Computed values

r2SCAN+rVV10 gives orthorhombic Ga4AgSe7 [Pmn2_1, #31] an electronic DOS at the Fermi energy of 0.063 per eV per atom.